Calculated properties

rVV10 run on AgAuN4Te2 (space group P-1) (remark: doubtful: the cell and its end members may not have kept one structure) finished: AuN2Te–AgN2Te mixing energy (P-1 endmembers as reference) = 14.67 meV/atom